Sc2Te3 (P2_1/m, #11) / r2SCAN+rVV10 / E_form -1.4 eV/atom
Cs2Na10Pt14Cu8Zn (C2/m, #12) / DFT (r2SCAN) / E_form -0.3 eV/atom
Ca3SiO (Pm-3m, #221) / r2SCAN+rVV10 / E_form -1.7 eV/atom
Ni3SeS (R3, #146) / DFT (PBEsol) / E_form -0.4 eV/atom
Ho2ReB6 (Pbam, #55) / DFT (r2SCAN) / E_form -0.7 eV/atom
Fe5Co2Pd5 (P4/mmm, #123) / DFT (r2SCAN) / E_form -0.1 eV/atom
CdAl (P63/mmc) / r2SCAN+rVV10 / E_form 0.1 eV/atom
ScNi4Si (Cmmm) / DFT (PBEsol) / E_form -0.6 eV/atom
NiAuZn (P4/nmm, #129) / r2SCAN+rVV10 / E_form -0.1 eV/atom
IrSn2 (Fm-3m, #225) / DFT (r2SCAN) / E_form -0.3 eV/atom
Li3In17N18 (Pm) / DFT (r2SCAN) / E_form -0.1 eV/atom
Ac2PoO2 (I4/mmm, #139) / DFT (r2SCAN) / E_form -3.2 eV/atom
Cu2CdSiSe4 (P-42m) / r2SCAN+rVV10 / E_form -0.4 eV/atom
CsTmZrSe4 (P-1, #2) / r2SCAN+rVV10 / E_form -1.9 eV/atom
Y2Si3 (Cmcm) / DFT (r2SCAN) / E_form -0.7 eV/atom
CsAgHfSe2S (P2_1/m, #11) / r2SCAN+rVV10 / E_form -1.3 eV/atom